First-principles data

[DFT (r2SCAN)] amorphous multicomponent oxide with In, Ga and Zn cations in a mole ratio of 2:1:2, O atom (bonded to 3 In; 3.30 Å from the defect) at interstitial H (charge -1; as H on metal; nearest metals Ga at 1.6 Å, Ga at 1.9 Å, Zn at 3.1 Å, In at 3.1 Å and Ga at 3.4 Å) (remark: such values missed their lab check; a learned potential made the glass; usually not the lowest form at this charge; includes a lasting rearrangement of the glass): quadrupole coupling C_Q of ¹⁷O = 3.86 MHz, field-gradient asymmetry η = 0.25
[HSE06 on r2SCAN geometries] amorphous GaZnO_x (Ga/Zn = 1/1), O atom (bonded to 2 Ga and 1 Zn; 3.61 Å from the defect) at interstitial H (charge +1; as a hydroxyl; nearest metals Zn at 2.2 Å, Zn at 2.5 Å, Ga at 2.7 Å, Zn at 2.7 Å and Ga at 2.8 Å) (remark: such values missed their lab check; a learned potential made the glass; includes a lasting rearrangement of the glass): quadrupole coupling C_Q of ¹⁷O = 5.71 MHz